Formula & Space group & Theory & Lowest zone-centre optic mode frequency (negative when imaginary) [1/cm] \\
\hline
Ca2AlGeAs & P21/m & DFT (PBEsol) & 71.16 \\